Calculated properties

r²SCAN-D4//ωB97X-D3(BJ) predicts that the gas-phase abstraction Rh(acac)(cod) + H → Rh(cyclo[CH2CH2CHCHCH2CHCHCH])(acac) + H2 (acac: acetylacetonate, cod: 1,5-cyclooctadiene) (remark: the same calculation in ωB97M-V missed its lab check on transition metals' reaction enthalpies) has a ΔH of reaction at 298 K of -75.9 kJ mol⁻¹.
LAK on r²SCAN geometries gives a Zn atom (bonded to 4 O; to 5 O without the defect; 2.16 Å from the defect) at an O vacancy holding one H (charge +1; as H on metal; the missing O was bonded to 1 Ga and 2 Zn; nearest metals Ga at 1.7 Å, Zn at 2.2 Å, Zn at 2.3 Å, Ga at 3.2 Å and Ga at 3.4 Å) in a-InGaZnO4 (remark: such values missed their lab check; a learned potential made the glass) a ⁶⁷Zn NQCC (C_Q) of 14.4 MHz.